Computed values

(110) surface of aluminum, initially bare, with 2.2 chlorine atoms added per square nanometer, recoil ejection of Cl from the surface, one trajectory with 5.266 eV imparted along the outward normal to the topmost atom, Cl, held to the surface by 1 Cl-Al bond, 0.90 nm² surface cell at 0 K / r²SCAN molecular dynamics / attractive force drawing Cl back to the surface after 9.96 fs: 2.21 eV/Å / attractive force drawing Cl back to the surface after 21.62 fs: 1.89 eV/Å / attractive force drawing Cl back to the surface after 35.15 fs: 1.40 eV/Å / attractive force drawing Cl back to the surface after 48.12 fs: 1.02 eV/Å / attractive force drawing Cl back to the surface after 65.86 fs: 0.66 eV/Å / attractive force drawing Cl back to the surface after 82.27 fs: 0.44 eV/Å